Within r2SCAN, Ru at the Σ9 symmetric tilt GB in bcc W with boundary plane (114) and tilt axis [1-10] (replacing W, 1.17 solute atoms per nm²) is found to have a shortest Ru-W distance of 2.52 Å, a Bader charge of the Ru solute of -1.03 e and an expansion normal to the boundary, relative to the clean one of -0.05 Å.